{"compound": "interstitial F at the (114)[1-10] symmetric tilt grain boundary in C11b WSi2", "system": "one solute atom per 0.82 nm²", "method": "RPBE", "remark": "not checked against measurements", "ground-state-site segregation energy from an interstitial site in bulk WSi₂ (negative if energetically favourable) [eV]": -3.26}
{"compound": "H-covered Si0.5Ge0.5(001)-2×1, strained to the lattice of Si (−2.0%)", "system": "reaction Si3H8(g) + H* → SiH3* + Si2H6(g) (exchange with a surface group; the molecule's Si atom gives one of its own H atoms to the leaving group, and takes the surface's) at a surface Si atom, 2.36 nm² cell", "method": "r2SCAN+rVV10", "remark": "one random arrangement of the alloy", "zero-point vibrational energy (ZPVE) correction to the barrier height, measured from the adsorbed state [eV]": -0.04, "zero-point vibrational contribution to the energy of the activated complex, relative to the separated reactants [eV]": -0.01, "zero-point correction to E_ads before reaction [eV]": 0.04, "difference in zero-point energy between the separated products and the separated reactants (products minus reactants) [eV]": 0.00}
{"compound": "amorphous In-Ga-Zn oxide (In:Ga:Zn = 2:2:1)", "system": "O atom (bonded to 1 In, 1 Ga and 1 Zn at 1.80 to 2.08 Å), defect-free, quenched sample 4", "method": "r²SCAN", "remark": "such values missed their lab check; a learned potential made the glass", "C_Q(¹⁷O) [MHz]": 4.75, "asymmetry η_Q of the quadrupole coupling tensor": 0.06}
{"compound": "acetic acid adsorbed on bare α-Al2O3(0001)", "system": "coverage 0.73 × 10¹⁴ cm⁻², molecular state", "method": "r2SCAN+rVV10", "remark": "at best metastable, as a reacted form is lower in r2SCAN+rVV10", "adsorption energy (negative if bound) [eV]": -1.71}